Simulation summary

According to r2SCAN, orthorhombic YbPdSn2 in Cmcm has a shear elastic modulus of 28 GPa and an elastic modulus (E) of 74 GPa.
At the r2SCAN+rVV10 level, TlAgCd2Te4 in Pmn21 shows a density ρ of 6.28 g/cc and a cohesive energy of 2.58 eV per atom.
According to HSE06, tetragonal Al2SnSe in I-42d has a theoretical band-gap energy of 1.6 eV.
According to r2SCAN, NaLuO2 in R-3m has a net magnetic moment μ of 0.0 μB/atom.
According to HSE06, monoclinic PbSn2GeTe4 in Cm has a theoretical band-gap energy of 0.5 eV.
According to r2SCAN+U, Sr3WO6 in Cmce has a cell volume per atom of 15 Å^3/atom.
At the r2SCAN+rVV10 level, orthorhombic HgGeSe3 in C2221 shows a formation enthalpy of -0.3 eV per atom.
According to r2SCAN, orthorhombic Mn2FeAl in Imm2 has a shear elastic modulus of 77 GPa and an elastic modulus (E) of 186 GPa.
According to r2SCAN, monoclinic CsNi2P2 in C2/m has a density ρ of 4.89 g/cc, a decomposition energy ΔEd (compound minus competing phases) of -53 meV per atom, a cohesive energy of 3.97 eV per atom and a N(EF) of 0.27 per eV per atom.
At the HSE06 level, monoclinic Na2CuAsSe2S2 in C2 shows a theoretical band-gap energy of 2.0 eV.
According to r2SCAN, a (010)-oriented triclinic BaGa2SiS6 surface in P1 has a surface energy σ of 0.4 J m-2.
At the PBEsol, with HSE06's band energies level, alpha-tin monoselenide (carriers: electrons) shows an electron mobility along the highest-mobility axis (full matrix elements) of 300 cm²/Vs, an electron weighted mobility μw (mobility × DOS mass^(3/2)) of 73 cm²/Vs, an electron momentum scattering time of 38 fs, a magnitude of the thermoelectric power α for electron doping of 10¹⁸ cm⁻³ within that model of 360 μV/K, a percentage of n-type resistivity due to acoustic-phonon scattering, rounded to the nearest 5% of 5 % and a DOS effective mass m*d of electrons with HSE06 band energies of 0.43 m_0.
According to strained cells' stresses (r2SCAN+rVV10), RhIrS3 in R-3 (temperature: 600, carriers: electrons, doping: 19) has a longitudinal elastic constant supplied to AMSET of 290 GPa.
At the r2SCAN+rVV10 level, tetragonal TlLaGa4I8 in I-4 shows a cell volume per atom of 36 Å^3/atom.
At the r2SCAN level, a (112)-oriented tetragonal Cu4SiS5 surface in I-4 shows a surface energy σ of 0.6 J m-2.
At the r2SCAN level, Lu2O2(SO4) in C2/c shows an incompressibility of 142 GPa.